Computed values

## Hf5Ge3 (P63/mcm), magnesium incorporated on the hafnium sublattice (15-fold site), 1 in 20
PBEsol results
substitution energy: 1.11 eV